Calculated properties

Q: What does HSE06 ΔSCF on r²SCAN+rVV10 geometries give for a Co atom (bonded to 7 C) of intact adsorbed CoCp(CO)2 on amorphous Al2O3 with 7.2 OH per nm² (coverage 0.90 per nm²) (remark: its lab check passed, but had no case like this; one small patch, and a learned potential made the glass; the surface is metastable, as it has a lower form; its calibration, in a metal, may not carry over; less sure for a transition metal in a compound)?
A: The core-level Co 2p3/2 binding energy (from the vacuum level of the adsorbate-free surface, calibrated to one measured line) is 786.63 eV.

Q: What does RPBE//rev-vdW-DF2 give for CCN on the Si-terminated (111) surface of CoSi2 (remark: the same calculation in rev-vdW-DF2 missed its lab check)?
A: The formation energy (against CH4(g), NH3(g) and H2(g)) is 5.26 eV.

Task: estimate the r2SCAN meta-GGA result for a N–H defect pair (N_{O}–H_{i}) in monoclinic ZrO2 (charge state +2, at the O site coordinated by 3 Zr at 2.05–2.16 Å) (remark: such values missed their lab check).
Answer: initial-state O 1s binding-energy shift from the perfect crystal (one atom 1.7 Å from the defect's centre) 2.63 eV, initial-state O 1s binding-energy shift from the perfect crystal (one atom 2.4 Å from the defect's centre) 0.23 eV, initial-state O 1s binding-energy shift from the perfect crystal (mean over 2 atoms 2.7 Å from the defect's centre) 0.39 eV, initial-state O 1s binding-energy shift from the perfect crystal (one atom 2.8 Å from the defect's centre, the lower in value of 2 sorts there) 0.39 eV, initial-state O 1s binding-energy shift from the perfect crystal (one atom 2.8 Å from the defect's centre, the higher in value of 2 sorts there) 0.62 eV and initial-state O 1s binding-energy shift from the perfect crystal (one atom 3.0 Å from the defect's centre, the lower in value of 2 sorts there) 0.27 eV

Q: What does detailed balance with unit sticking on rev-vdW-DF2 give for Al(CH3)BrCl on the Al-terminated (110) surface of Al3Ti (remark: this method missed its lab check on binding energies)?
A: The log10 of the desorption rate constant in s⁻¹ (200 °C) is -1.4, the log10 of the desorption rate constant in s⁻¹ (300 °C) is 1.8 and the log10 of the desorption rate constant in s⁻¹ (400 °C) is 4.1.